First-principles data

GdNi2 (space group Fd-3m, #227)
functional: DFT-r2SCAN
V_zz at the Gd nucleus: 0.00 ×10²¹ V/m²
V_zz at the Ni nucleus: -3.42 ×10²¹ V/m²
Ni quadrupolar asymmetry parameter η_Q: 0.00
magnitude of e²qQ/h at the Ni site: 13.4 MHz
highest ν_NQR(Ni): 6.70 MHz

BaYCuTe2Se (space group Cmcm, #63)
functional: r²SCAN+rVV10 shifted to the HSE06 gap
calculated onset–gap separation (E_onset − E_gap): 0.62 eV
lowest photon energy with direct absorption coefficient α_dir ≥ 10 μm⁻¹: 2.97 eV
direct optical absorption coefficient α at λ = 589 nm: 2.2 per μm
limiting efficiency of a 0.5-micrometre-thick solar cell based on the direct absorption spectrum: 15.4 %

Ti5Fe4In (space group P4/mmm)
functional: DFT-r2SCAN
product of resistivity and electron mean free path along the least favourable axis: 24.1 ×10⁻¹⁶ Ω m²
spin polarization of the current: 77 %

Rh7Pt3 (space group C2/m)
functional: DFT-r2SCAN
reflectance (λ = 450 nm): 77 %
reflectance (λ = 550 nm): 81 %
reflectance (λ = 633 nm): 82 %
reflectance (λ = 650 nm): 82 %

Li3Y3HfS8 (space group R-3m, #166)
functional: DFT-r2SCAN
E_form: -2.1 eV per atom

CuPdGaO4 (space group Imma, #74)
functional: r²SCAN+U
volume: 11 Å³/atom

C13H20BrNO2 (space group P-1, #2)
functional: r²SCAN+rVV10 shifted to the HSE06 gap
long-wavelength refractive index: 1.69
optical dielectric constant: 2.86
RI at 589 nm: 1.72
double refraction at long wavelengths: 0.201
birefringence Δn at 589 nm: 0.234
ν_d: 27

C18H17BrOTi (space group P-1, #2)
functional: r²SCAN+rVV10
energy above the convex hull: 202 meV/atom
cohesive energy (E_coh): 5.08 eV per atom
density: 1.69 g/cm³

Hf3InC2 (space group P6_3/mmc, #194)
functional: DFT-r2SCAN
remark: metallic, and in good metals electrons carry most of the heat
electronic thermal conductivity from the Wiedemann–Franz law at 300 K: 42 W m⁻¹ K⁻¹
Pugh's ductility index (B/G): 1.35
longitudinal elastic wave velocity (v_l): 5.21 km s⁻¹
shear-wave speed c_s: 3.18 km s⁻¹
average sound speed v_avg: 3.51 km s⁻¹
Debye characteristic temperature: 416 K
κ_ph,min: 1.0 W m⁻¹ K⁻¹

Ca2Au5Ga2 (space group P4/mmm, #123)
functional: DFT-r2SCAN
real dielectric function ε_1(633 nm): -15
absorptive part ε_2 of the complex permittivity for 633 nm light: 15

Ta5Ru6Sn (space group P2/m)
functional: DFT-r2SCAN
shortest Ta–Ru distance: 2.67 Å
shortest Ru–Sn distance: 2.69 Å

Tl5Se2I (space group I4/mcm, #140)
functional: r²SCAN+rVV10
bandgap pressure coefficient α_P: -70.9 meV/GPa
calculated volume deformation potential of the band gap a_V: 1.69 eV
calculated direct band gap deformation potential ∂E_g,dir/∂ln V: 1.69 eV
inverse volume compressibility: 23.9 GPa